DFT results

At the r²SCAN level, the (001) surface of LaRh2SnGe (space group P4/nmm) (ending in half a plane of La over Rh) shows a vacuum work function of 2.6 eV.

At the r²SCAN level, the (010) face of Y$_{3}$Co$_{3}$Al (space group Cmcm) (terminated by 2 Y, with Co beneath) shows a vacuum work function of 2.4 eV.

According to r²SCAN, the (100) face of A15 Nb$_{3}$Si (space group Pm$\bar{3}$n) (Nb-terminated, with Nb$_{2}$Si beneath) has a vacuum work function of 3.6 eV.

According to r²SCAN, the (001) face of ScHf$_{3}$S$_{6}$ (space group C2/m) (terminated by 3 S, with ScHf$_{2}$ beneath) has a vacuum work function of 5.1 eV.